Simulation summary

rock-salt NaCl (space group Fm-3m) was studied in GGA-PBEsol, where its electron effective mass equals 0.39 electron masses.

tetragonal O6 Pb2 Sb1 Sc1 (space group #123) (uniaxial ε_[110] = -3%, ε_⊥ = 0) was studied in GGA-PBEsol, where its electron effective mass equals 0.26 electron masses.

Within PBE+D3(BJ), hexagonal B2 N1 P1 (space group #187) (external pressure of 2 GPa) is found to have an electron effective mass of 0.10 electron masses.

Within PBE+D3, orthorhombic Al1 As3 Ga2 (space group #44) (uniaxial ε_[010] = +1.6%, ε_⊥ = 0) is found to have an electron effective mass of 0.04 electron masses.

Al5P3As2 (space group I-4m2) was studied in GGA-PBE (remark: doubtful), where its electron effective mass equals 0.39 electron masses.

Within GLLB-SC, a 2D slab of Re1 Se4 V1 is found to have an electron effective mass of 0.57 electron masses.

Within GGA-PBEsol, orthorhombic Li1 Sc1 Se2 (space group #74) is found to have an electron effective mass of 0.39 electron masses.

Within BLYP, ZrSiC2 (space group R3m) (on the lattice of TiSiC2) is found to have an electron effective mass of 0.49 electron masses.

monoclinic Al1 Cu2 In1 O4 (space group #12) (-1% (001) biaxial strain) was studied in AM05, where its electron effective mass equals 0.53 electron masses.

cubic SrCl₂ was studied in RPBE, where its electron effective mass equals 0.35 electron masses.

Hf2Ti3O10 (space group C2/m) was studied in LAK, where its electron effective mass equals 1.48 electron masses.

Within rev-vdW-DF2, GeSc2Se2Te2 (space group Imm2) is found to have an electron effective mass of 0.43 electron masses.

Within rVV10, tetragonal F8 Ge1 Sn1 Sr2 (space group #99) is found to have an electron effective mass of 0.72 electron masses.

TaNbN2 (space group C2) was studied in WC (remark: doubtful), where its electron effective mass equals 0.48 electron masses.

Within GGA-PBEsol, monoclinic Br1 Cl1 Cs2 (space group #12) (+1.6% (001) biaxial strain) is found to have an electron effective mass of 0.39 electron masses.

orthorhombic Ba1 O6 Sr1 Zr2 (space group #25) was studied in GGA-PBE, where its electron effective mass equals 0.60 electron masses.

Y2GeSiO7 (space group C2/m) (-2% uniaxial strain along [100]) was studied in GGA-PBEsol, where its electron effective mass equals 0.48 electron masses.

Within GGA-PBE, orthorhombic Ge1 O2 (space group #20) is found to have an electron effective mass of 0.66 electron masses.

Within rev-vdW-DF2, tetragonal Ba1 O2 Sn1 (space group #129) (in the unit cell of PbSnO₂) is found to have an electron effective mass of 0.74 electron masses.

Within vdW-DF-cx, trigonal Ga4 S1 Se2 Te1 (space group #156) is found to have an electron effective mass of 0.12 electron masses.

Within LAK, Cu2PbGeS4 (space group I-4) is found to have an electron effective mass of 0.52 electron masses.

perovskite GdScO₃ (uniaxial [100] strain of -3%) was studied in GGA-PBE (remark: doubtful), where its electron effective mass equals 4.32 electron masses.

Li2MgSi2O6 (space group R-3) (at 3 GPa) was studied in GGA-PBE, where its electron effective mass equals 0.45 electron masses.

Within GGA-PBE, orthorhombic O5 Sn1 W1 (space group #31) is found to have an electron effective mass of 0.79 electron masses.